| formula | system | theory | q_Hirshfeld(In) [e] | charge on each chlorine atom by Hirshfeld partitioning [e] | stockholder charge on the hexamethyldisilazide ligand [e] | Hirshfeld ρs(In) | Hirshfeld spin population on each Cl atom | Hirshfeld spin population on the bis(trimethylsilyl)amido ligand |
|---|---|---|---|---|---|---|---|---|
| gaseous InCl2(hmds)⁻ | doublet, anion of: (bis(trimethylsilyl)amido)dichloroindium | ωB97X-D3(BJ) | 0.34 | -0.38 | -0.59 | 0.66 | 0.09 | 0.15 |